crystal, symmetry, case, functional, remark, M_tot per cell [Bohr magnetons], largest on-site spin moment [Bohr magnetons]
BeSr3N2O, "P4/mmm, No. 123", "neutral missing Be atom (v_Be), 28-atom cell", DFT (LDA), "doubtful: the moment doesn't fit the electron count, so bands are partly filled on this k-mesh", 1.585, 0.243
cubic STO, -, "Gd at the Ti position (Gd_Ti), 25% Gd", optB86b-vdW+U, doubtful, 6.129, 6.791
ThCdNAs, R-3m, "S substituting for N, 1 in 8", MS1, -, 0.999, 0.117
laitakarite (Bi4Se3), "R-3m, No. 166", "vanadium at the Bi position (3-fold site), 1 in 16", rVV10, "doubtful: the moment doesn't fit the electron count, so bands are partly filled on this k-mesh", 2.296, 2.287